Within r2SCAN, tetragonal Pt2RhCo (P4mm) is found to have a mean Bader atomic volume of cobalt of 9.9 Å3, a mean Bader atomic volume of rhodium of 14.3 Å3 and a mean Bader atomic volume of platinum of 15.9 Å3.
Within r2SCAN, orthorhombic Ga2Ag4Mg (Fddd) is found to have a mean Bader atomic volume of magnesium of 7.1 Å3, a mean Bader atomic volume of silver of 20.6 Å3 and a mean Bader atomic volume of gallium of 18.0 Å3.
FeGaGe (Fddd) was studied in r2SCAN, where its mean Bader atomic volume of iron equals 11.9 Å3, its mean Bader atomic volume of gallium equals 14.6 Å3 and its mean Bader atomic volume of germanium equals 16.5 Å3.
Within r2SCAN+rVV10, trigonal MgPbRbCl6 (P-31c) is found to have a mean Bader atomic volume of rubidium of 29.0 Å3, a mean Bader atomic volume of lead of 20.3 Å3, a mean Bader atomic volume of magnesium of 5.5 Å3 and a mean Bader atomic volume of chlorine of 34.6 Å3.
Within r2SCAN, monoclinic Cu5Te2S2 (C2/m) is found to have a mean Bader atomic volume of copper of 14.3 Å3, a mean Bader atomic volume of tellurium of 30.9 Å3 and a mean Bader atomic volume of sulfur of 21.2 Å3.
Within r2SCAN+rVV10, orthorhombic ScBiBa2S5 (Cmc2_1) is found to have a mean Bader atomic volume of barium of 26.4 Å3, a mean Bader atomic volume of bismuth of 24.2 Å3, a mean Bader atomic volume of scandium of 10.9 Å3 and a mean Bader atomic volume of sulfur of 30.2 Å3.
rhombohedral VU3Rb3S8 (R-3m) was studied in r2SCAN+rVV10, where its mean Bader atomic volume of rubidium equals 27.9 Å3, its mean Bader atomic volume of uranium equals 20.2 Å3, its mean Bader atomic volume of vanadium equals 12.1 Å3 and its mean Bader atomic volume of sulfur equals 31.3 Å3.
Within r2SCAN, Nb3AuZn (P213) is found to have a mean Bader atomic volume of niobium of 16.8 Å3, a mean Bader atomic volume of gold of 21.1 Å3 and a mean Bader atomic volume of zinc of 13.2 Å3.
triclinic BaS2O7 (barium pyrosulfate) (P-1) was studied in r2SCAN, where its mean Bader atomic volume of barium equals 25.7 Å3, its mean Bader atomic volume of sulfur equals 3.8 Å3 and its mean Bader atomic volume of oxygen equals 17.2 Å3.
Within r2SCAN, tetragonal MgCaBa2 (P4/mmm) is found to have a mean Bader atomic volume of barium of 40.6 Å3, a mean Bader atomic volume of calcium of 61.2 Å3 and a mean Bader atomic volume of magnesium of 51.0 Å3.
Within r2SCAN+rVV10, orthorhombic PaRb3Po4 (Cmmm) is found to have a mean Bader atomic volume of rubidium of 31.2 Å3, a mean Bader atomic volume of protactinium of 24.4 Å3 and a mean Bader atomic volume of polonium of 58.9 Å3.
rhombohedral Al2Zn3 (R-3m) was studied in r2SCAN, where its mean Bader atomic volume of zinc equals 15.1 Å3 and its mean Bader atomic volume of aluminum equals 14.9 Å3.